First-principles data

[DFT-HSE06] oxygen on an interstitial interface site of a NiGe(101) film on Ge(111), sheet concentration of 1.79×10¹⁴ atoms/cm² (remark: another sort of site lies lower; an idealized interface; the same calculation in r2SCAN failed its lab check): interfacial segregation energy (Ge bulk reference) = -0.65 eV, E_seg (relative to bulk NiGe) = -2.02 eV, partition energy ΔE_part (NiGe − Ge) = 1.38 eV
[DFT-r2SCAN] N in place of C at the interface of TiC(111) on 4H-SiC(000-1), 0.76×10¹⁴ per cm² (remark: an idealized interface; this method failed its lab check on Si and Ge): energy change on moving the dopant from bulk 4H-SiC to the interface = -1.73 eV, E_seg (relative to bulk TiC) = 0.62 eV, n-type SBH modulation by the interfacial dopant, relative to the undoped contact = 0.00 eV
[DFT-r2SCAN] Cl_i at the GaAs/Ge(110) heterointerface, sheet concentration of 1.46×10¹⁴ atoms/cm²: interfacial segregation energy (Ge bulk reference) = -0.39 eV
[DFT-r2SCAN] interfacial aluminum impurity on silicon lattice sites, CoSi2(001) on Si(001), sevenfold interface, sheet concentration of 1.69×10¹⁴ atoms/cm² (remark: another sort of site lies lower; the contact is strongly strained; an idealized interface; this method failed its lab check): interfacial segregation energy (Si bulk reference) = -1.11 eV, E_seg (relative to bulk CoSi2) = -0.18 eV, partition energy ΔE_part (CoSi2 − Si) = -0.94 eV